Within optB88-vdW, Hf4ScN4 (No. 87) is found to have an atomic volume of 13 Å³ per atom.
W3Zr2N5 (No. 187) was studied in PET-MAD-S 1.6 (machine-learned potential), where its G_VRH equals 150.7 GPa, its E_VRH equals 378.1 GPa, its elastic modulus C11 equals 467.3 GPa, its elastic modulus C12 equals 178.3 GPa, its elastic modulus C13 equals 122.1 GPa and its elastic modulus C33 equals 532.0 GPa.
RuRh2Ag (P3m1) was studied in PBEsol, where its Debye temperature Θ_D from the average sound velocity equals 364.4 K.
Pd2HfMg (No. 225) was studied in r2SCAN, where its lowest optical phonon frequency at Γ (imaginary shown as negative) equals 101.3 cm-1.